First-principles data

compound; system; method; remark; net charge on the reacting Ga atom from Bader analysis of the transition state [e]; net charge on the reacting P atom from Bader analysis of the transition state [e]; net charge on the reacting C atom from Bader analysis of the transition state [e]; net charge on the reacting H atom from Bader analysis of the transition state [e]
(110) surface of GaP, otherwise clean; "reaction CH3* → CH2* + H* (decomposition of an adsorbed fragment; the group's H moves to a surface P atom that is three or more bonds from its site, and its C atom bonds to a surface Ga atom that is two bonds from its site) at two bonded surface atoms (Ga-CH3 and P-H), cell area 1.25 nm²"; r²SCAN+rVV10; charges from the smooth valence density; 0.83; -0.60; -0.58; 0.04